Task: estimate the HSE06-D3(BJ)//r2SCAN+rVV10 result for the reaction O-H* + MoCl5 → O-MoCl4* + HCl at a full inhibitor layer of (dimethylamino)trimethylsilane (bound by SiMe3(NMe2) + H* → SiC3H9* + C2H7N; 2.5 per nm²), less one molecule per cell, on amorphous HfO2 with 6.7 OH/nm² (lateral cell area: 1.19 nm²) (remark: not checked against measurements; from a constrained structure, not a true saddle; one patch of a glass that a learned potential made; the true top may be higher).
Answer: ΔE_TS (vs. separated reactants) -0.43 eV, energy barrier with respect to the adsorbed state 2.18 eV and shift of the transition-state energy by the inhibitor, inhibited less uninhibited surface, each at its best site 1.93 eV

Q: What does harmonic transition-state theory on rev-vdW-DF2 give for the decomposition of chemisorbed or physisorbed CHNH2 to surface-bound CHNH and H on Al/Ni-terminated NiAl(110) (remark: this method missed its lab check on barriers)?
A: The base-10 logarithm of the forward reaction rate constant in s⁻¹ at 200 °C is 4.7, the base-10 logarithm of the forward reaction rate constant in s⁻¹ at 300 °C is 6.2, the base-10 logarithm of the forward reaction rate constant in s⁻¹ at 400 °C is 7.3 and the log10 of the reverse rate constant in s⁻¹ at 300 °C, per site at unit coverages is 2.3.

Q: What does LDA give for a van der Waals stack of two oppositely oriented ZrSe2 monolayers in the AbC AcB arrangement (ε_biaxial = -4%, registry given bottom first, anions in caps) (remark: not checked against measurements; rough, as the gap is nearly or fully closed)?
A: The perpendicular distance between facing atomic planes of neighbouring layers is 2.894 Å, the potential step (top vacuum minus bottom vacuum) is 36.7 mV, the rigid-layer shear (C) mode frequency is 13.6 cm-1, the interlayer breathing mode of rigid layers is 36.7 cm-1 and the electrostatic potential offset Δφ of the upper layer relative to the lower (averaged over atomic positions) is 7.2 mV.

Q: What does LDA give for the nonpolar orthorhombic Pbcn polymorph of HfO2 at cation fractions of 3.12% La and 3.12% Ta (fully relaxed, single Hf30LaTaO64 SQS) (remark: not checked against measurements)?
A: The short lattice constant of the pseudocubic cell is 4.917 Å, the intermediate edge length of the pseudocubic cell is 5.142 Å and the longest edge of the pseudocubic cell is 5.603 Å.

Task: estimate the r²SCAN result for an O atom (bonded to 2 In and 1 Zn; to 2 In and 2 Zn without the defect; 2.16 Å from the defect) at an O vacancy (charge +2; the missing O was bonded to 1 In, 1 Ga and 1 Zn; nearest metals Zn at 2.4 Å, Ga at 2.7 Å, In at 2.8 Å, Zn at 3.2 Å and Zn at 3.3 Å) in a-In–Ga–Zn–O with cation ratio In:Ga:Zn = 5:1:6 (remark: not checked against measurements; a learned potential made the glass; without the cell's charged background, about 0.2 eV higher per unit of positive charge; with the core hole its sign may differ).
Answer: O 1s binding energy shift in the initial-state approximation, relative to the O mean in the pristine film -0.54 eV and initial-state O 1s core-level shift (CLS) from the same atom's binding energy in the pristine structure -0.05 eV

Task: estimate the HSE result for H_i in α-Al2O3 (space group R-3c) (M_tot = 1 μ_B at q = 0, M_tot = 0 μ_B at q = -1) (remark: one charge is never the lowest (negative U)).
Answer: ΔQ in the one-dimensional configuration coordinate diagram (0/-1) 2.53 amu^½ Å and maximum displacement of any atom between the q = 0 and q = -1 geometries 0.28 Å

Q: What does r²SCAN give for an O vacancy near the interface of amorphous Al2O3 on bixbyite In2O3(001) (0.0 Å into the bixbyite In2O3 from interface 1, at a site bonded to 1 Al + 2 In) (remark: one site in one model; one charge is only metastable; not converged with the cell's size; the same calculation in HSE06 missed its lab check)?
A: The E_V-referenced ε(+2/+1) of bixbyite In2O3 is 1.76 eV.

Q: What does rev-vdW-DF2//r2SCAN+rVV10 give for the reaction O-H* + MoO2Cl2 → O-MoO2Cl* + HCl (first ligand exchange) on GaN(0001), with OH on three in four of the top Ga atoms and H2O on the rest (1.05 nm² cell) (remark: not checked against measurements; the polar slab has an unscreened field)?
A: The reaction energy ΔE, separated reactants → separated products, at the most favorable site found is -0.65 eV.

Task: estimate the scalar-relativistic Hartree-Fock result for an isolated pair of neutral Ti and Ba atoms (lowest electronic state found, relative to the separate atoms) (remark: not checked against measurements).
Answer: energy relative to the separated atoms at R = 2.2 Å 3.750 eV, energy relative to the separated atoms at R = 2.4 Å 2.380 eV and energy relative to the separated atoms at R = 2.6 Å 1.515 eV

Task: estimate the HSE06 on r2SCAN geometries result for an O atom (bonded to 1 In and 2 Ga; 2.52 Å from the defect) at an O vacancy holding one H (charge -1; as H on metal; the missing O was bonded to 3 In and 1 Ga; nearest metals In at 1.7 Å, Ga at 2.2 Å, In at 2.2 Å, Ga at 2.5 Å and Ga at 3.5 Å) in amorphous In-Ga oxide (In:Ga = 2:1) (remark: such values missed their lab check; a learned potential made the glass; metals trap two of the electrons, and in HSE06 such forms are almost never as stable as charge +1).
Answer: ¹⁷O NMR quadrupolar coupling parameter C_Q 6.85 MHz

Task: estimate the binary-encounter-Bethe (BEB) theory on Hartree-Fock orbitals with an ωB97M-V threshold result for gaseous InMe2(OiPr) (name: isopropoxodimethylindium) (remark: not checked against measurements).
Answer: maximum total EI cross section 19.5 Å² and energy of the electron-impact ionisation cross-section maximum 78 eV

Q: What does r2SCAN molecular dynamics give for one impact of a neutral 8 eV He atom on clean W(100) (incident along the normal, on a line that passes 0.35 Å from W 1.5 Å below the top and 1.87 Å from W 3.1 Å below the top, slab at 0 K, depths below the host's highest atom, negative above it) (remark: one trajectory, not a mean)?
A: The E_kin of the slab at 88.5 fs is 0.21 eV.

Q: What does ωB97M-V/SMD//B3LYP-D4 give for Si nitride Si-N bond cleavage by HF + H3O⁺ (Si(NH2)(OH)2-N(SiH3)2 cluster, water as solvent) (3 additional explicit water molecules, 1 M preassociated etchant, associative pathway) (remark: this method missed its lab check)?
A: The free energy of the pre-reaction complex with respect to the isolated reactants at 25 °C is -14.5 kJ mol⁻¹, the activation free energy ΔG‡ from the isolated reactants to TS1 at 25 °C (H transfer with formation of the Si-F bond) is -3.6 kJ mol⁻¹, the free energy of intermediate 1 (adduct) at 25 °C with respect to the separated reactants is -41.5 kJ mol⁻¹, the relative Gibbs energy of TS2 (hydrogen transfer, 25 °C, separated reactants as zero) is -15.8 kJ mol⁻¹, the ΔG of the second intermediate vs. separated reactants (adduct, 25 °C) is -53.2 kJ mol⁻¹ and the relative Gibbs energy of TS3 (Si-N scission, 25 °C, separated reactants = 0) is -39.0 kJ mol⁻¹.

Task: estimate the optB88-vdW//r2SCAN+rVV10 result for the reaction MoO2Cl2 → MoOCl2* + O* on Ru(0001) with 1 ML of H in fcc hollow sites (lateral cell area: 1.01 nm²) (remark: not checked against measurements).
Answer: reaction energy with the products still adsorbed and the surface annealed, referenced to the separated reactants 0.42 eV

Task: estimate the r²SCAN result for Ge-site-doped SiGe (F-43m) with 2.2×10²⁰ Al atoms per cm³ (0.926% of that sublattice) (long-range-ordered alloy, regularly spaced neutral dopants, constrained to the pristine r2SCAN cell, no SO coupling) (remark: not checked against measurements).
Answer: Fermi velocity relative to that of the undoped band, corrected for supercell zone folding 0.99, spectral weight of the unfolded band at the Fermi surface 95 %, site-projected band weight on Al (Fermi surface) 1.0 % and projected weight of the undoped band on the atom to be replaced, at the Fermi surface 0.6 %

Q: What does HSE give for Fe on Ga's site next to interstitial H in beta-Ga2O3 (space group C2/m) (charge +1, spin 5/2, on the Ga site with 6 O at a mean 2.00 Å, about Cs symmetry, nucleus: Ga with 6 O at 1.93 to 2.08 Å, 3.06 Å from the atom with the most spin, mean of 2 alike)?
A: The ⁶⁹Ga quadrupole coupling constant is 9.29 MHz, the electric field gradient asymmetry parameter is 0.34, the spin density integrated over the atom's Voronoi cell is 0.003 electrons, the site-projected net spin of s character (PAW sphere) is 0.001 electrons, the integrated p spin density inside the atomic PAW sphere is 0.002 electrons and the d-projected spin magnetization within the atom's PAW sphere is 0.001 electrons.

Q: What does a mean-field microkinetic model on optB88-vdW//rev-vdW-DF2 (worse than guessing on published processes) give for Ir-on-Ir(111) thermal ALD (Ir(C5H5)(CO)2 → O2 → H2) (doses: 10 Pa for 2 s then 100 Pa for 10 s then 100 Pa for 10 s, with 5 s purges) (remark: this model missed its lab check; the precursor already loosens a ligand as it lands; the model has no sink for the precursor's carbon, so any that stays limits growth; self-limited growth)?
A: The net growth per cycle (GPC) of Ir at 200 °C is 0.34 atoms/nm² and the net growth per cycle (GPC) of Ir at 300 °C is 4.7 atoms/nm².

Task: estimate the PBEsol on r2SCAN geometries result for Ag_Ta in TaSi2 (space group P6222) (remark: not checked against measurements).
Answer: dissolution energy of Ag with elemental bulk Ag and Ta as reference states 3.69 eV

Q: What does r2SCAN+rVV10 give for the reaction N(surface) + 3/2 F2(g) → 3 F(surface) + 1/2 N2(g) on AlN(10-10), with one F on each top Al and one H on each top N, after replacing 4.3 N per nm² by 3 F each (lateral cell area of 0.93 nm²) (remark: not checked against measurements; a rebuilt layer, which a real surface needn't reach)?
A: The mean energy change of the reaction on going from zero to this coverage is -10.59 eV.

Task: estimate the ωB97M-V//PBE0-D3(BJ) result for the gas-phase reaction HfCp2Cl2 + H2O → HfCp2Cl(OH) + HCl (remark: not checked against measurements).
Answer: molar enthalpy of reaction, Δ_rH_m, at 298 K 45.2 kJ mol⁻¹, Gibbs free energy of reaction at 298 K and 1 bar 44 kJ mol⁻¹, Gibbs free energy of reaction at 500 K and 1 bar 43 kJ mol⁻¹ and Gibbs free energy of reaction at 700 K and 1 bar 41 kJ mol⁻¹

Task: estimate the LAK with a full core hole on r2SCAN geometries result for an O atom (of a hydroxyl; neighbours Zn at 1.98 Å (which has 4 O), In at 2.17 Å (5 O), Zn at 2.33 Å (5 O); H at 0.996 Å; 1.0 Å from the defect) at interstitial H (charge +1; as a hydroxyl; nearest metals Zn at 2.5 Å, In at 2.6 Å, Zn at 2.6 Å, Zn at 2.6 Å and Zn at 2.6 Å) in amorphous In-Zn oxide (In:Zn = 1:3) (remark: such values missed their lab check; a learned potential made the glass).
Answer: O K-edge XAS onset shift vs. the same atom in the defect-free structure 2.00 eV and shift in the center of gravity of the O K-edge absorption relative to the same atom without the defect 0.86 eV

Q: What does LAK on r2SCAN geometries give for an In atom (neighbours O at 2.08, 2.08, 2.21 and 2.37 Å; nearest metal In at 3.06 Å; 2.01 Å from the defect) with the most spin in its sphere at an O vacancy (charge +1; the missing O was bonded to 4 In; nearest metals In at 2.0 Å, In at 2.3 Å, In at 2.4 Å, In at 2.8 Å and In at 4.0 Å) in amorphous In2O3 (remark: a learned potential made the glass; it may ionize in a larger cell; this form is never the stable one in HSE06)?
A: The spin-up minus spin-down s-electron count in the atomic PAW sphere is 0.118 electrons, the p component of the local spin magnetization in the PAW sphere is 0.076 electrons and the local d spin magnetization in the PAW sphere is -0.001 electrons.

Task: estimate the scalar-relativistic Hartree-Fock result for the sulfur–chlorine neutral-atom pair in isolation (lowest electronic state found, head-on collision, vs. center-of-mass energy) (remark: not checked against measurements).
Answer: distance of closest approach at 1 eV 1.642 Å, distance of closest approach at 3 eV 1.554 Å, distance of closest approach at 10 eV 1.392 Å, distance of closest approach at 30 eV 1.197 Å, distance of closest approach at 100 eV 0.945 Å and distance of closest approach at 300 eV 0.670 Å

Task: estimate the rev-vdW-DF2 result for GeCl4 adsorbed on bare TiN(100) (coverage 0.86 per nm², intact) (remark: partly dissociated, with a bond stretched by over 18%).
Answer: shortest bond from adsorbate Cl to surface Ti 2.51 Å